{"formula": "Mn-doped SiGe (F-43m, 3.7×10²⁰ cm⁻³, 1.56% of Ge sites substituted)", "case": "neutral dopants arranged periodically in an ordered alloy, fixed undoped r2SCAN cell, without spin-orbit interaction", "xc": "r²SCAN", "remark": "not checked against measurements; its carriers are neither clearly free nor bound; the valence band edge is ill-defined", "centroid of the minority-spin Mn d resonance in the conduction band, measured from the valence band maximum [eV]": 1.32, "lowest energy of the minority-spin Mn d-like level lying in the conduction band, measured from the valence-band maximum [eV]": 0.73, "E_top(Mn d, minority spin, in CB) − E_VBM [eV]": 1.62, "fractional occupation of the conduction-band Mn d level in the minority spin channel [%]": 0.0, "fraction on the manganese atom of the minority-spin Mn d level in the conduction band [%]": 43}